We ran DFT-PBEsol on TaAs (I4$_1$md) and found that its bulk modulus B$_0$ is 191 GPa.

When zinc-blende GaP (at 1.5 GPa) is calculated with HSE06@PBE, the computed direct gap E$_g$,dir is 2.963 eV. Measurements on GaP (F-43m) at ambient pressure find a smallest direct gap of 2.76 eV (E0 transition).

We ran PBE+D3(BJ) on hexagonal K$_3$Sb (remark: doubtful) and found that its hole effective mass m$_h$* harmonically averaged over directions is 1.368 m_0.

When famatinite Ga$_{0.75}$Al$_{0.25}$As is calculated with DFT-PBEsol, the hole effective mass m$_h$* harmonically averaged over directions is 0.114 m_0.

When RuCoNiAl$_3$ (P4mm) is calculated with DFT-PBEsol, the mass density is 6.841 g/cm^3, the mean distance to the closest neighbouring atom is 2.494 angstrom, the cell length a is 2.925 angstrom, the cell length c is 8.499 angstrom and the Co-site bond length averaged over the 14 nearest neighbours is 2.658 angstrom.

We ran revTPSS on MgO (Fm-3m) and found that its computed band gap is 4.68 eV. In the lab, it shows a band gap of 7.8 eV (rock-salt, approximate).

We ran DFT-PBEsol on Ta$_3$Au (Fm-3m) and found that its mass density is 17.70 g/cm^3, its mean distance to the closest neighbouring atom is 2.825 angstrom, its cell length a is 6.524 angstrom, its avg. distance from Ta to its 8 NNs is 2.825 angstrom and its avg. distance from Au to its 8 NNs is 2.825 angstrom.

When SiRuGe (P4/nmm) is calculated with DFT-r2SCAN, the elastic constant C$_{33}$ is 360.8 GPa, the elastic constant C$_{44}$ is 73.15 GPa, the Drude plasma energy ħω_p averaged over directions is 3.480 eV, the ω$_p$ (basal plane) is 3.118 eV, the Drude ħω_p (c-axis component) is 4.110 eV and the direction-averaged ρλ is 24.71 10⁻¹⁶ Ω m².